Calculated properties

With vdW-DF2, we obtain for CdMnTe2 (Cm) (remark: doubtful) a harmonic mean of the directional hole effective masses of 0.316 mₑ.
With DFT (PBEsol), we obtain for CdF6Li2Zn (R3) (-1.5% isotropic strain within the (11-20) plane) (remark: doubtful) a harmonic mean of the directional hole effective masses of 4.095 mₑ.
With DFT (PBEsol), we obtain for AlNbO4 (P-42_1m) (remark: doubtful) a harmonic mean of the directional hole effective masses of 3.146 mₑ.
With r2SCAN meta-GGA, we obtain for pyrophanite (MnO3Ti) (R-3) a harmonic mean of the directional hole effective masses of 2.715 mₑ and a largest local magnetic moment (spin contribution) of 4.400 μB. Measurements on MnO3Ti (R-3) find an ordered moment of 4.55 μB (trigonal, for Mn, 4.2 K).
Calculations on AlAsGa4Sb4 (Cm) with DFT-LDA (remark: doubtful: the gap is so narrow that the bands may be inverted) yield a harmonic mean of the directional hole effective masses of 0.049 mₑ.
Calculations on Ge3O8Si (C2) (+2% strain along [010], no Poisson relaxation) with DFT (PBEsol) yield a harmonic mean of the directional hole effective masses of 2.786 mₑ, a strain-induced change in total energy of 0.300 meV atom⁻¹ and a tension-positive uniaxial stress of 0.732 GPa.
With DFT (PBE), we obtain for cubic Cs3Sb a harmonic mean of the directional hole effective masses of 0.763 mₑ.
With DFT (PBEsol), we obtain for Ca2HfO6Zr (I4/m) (remark: doubtful) a harmonic mean of the directional hole effective masses of 0.800 mₑ.